DFT results

## hydroxylated α-cristobalite SiO2(101) (single silanols, 4.9 OH/nm²), reaction La-O-H* + Zr(NMe2)4 → La-O-Zr(NMe2)3* + HNMe2 (next cycle's ligand exchange; following O-H* + LaCp3 → O-La(C5H5)2* + CpH and then O-La(C5H5)2* + H2O → O-La(C5H5)(OH)* + CpH and then O-La(C5H5)(OH)* + H2O → O-La(OH)2* + CpH; the grafted La is bonded to two O and two OH of the surface), lateral cell size 1.63 nm²
r2SCAN+rVV10 results
remark: other bonds change too; the starting surface has a lower form
zero-point correction to the activation barrier (from the adsorbed state): -0.08 eV